At the PBEsol level, a Cl dopant on an O site (ClO) (site 5 of 7) in Ti3LaO7 (P21/m, No. 11) (substitution level 1/28) shows an energy of substitution of 4.0 eV.

At the HSE06 level, a Zr dopant on a La site (ZrLa) in SnLaMg (P-62m, No. 189) (substitution level 1/9) shows an energy of substitution of 1.6 eV.

At the LDA level, Cl substituting for S in Cu2CdSiSSe3 (Cm) (1 in 4) (remark: doubtful: it includes the strain energy of another functional's geometry) shows an energy of substitution of 1.5 eV.

At the HSE06 level, a Ta dopant on a Sc site (TaSc) (site 1 of 2) in SnInSc4C2 (P-6m2, No. 187) (substitution level 1/16) (remark: doubtful) shows an energy of substitution of 0.3 eV.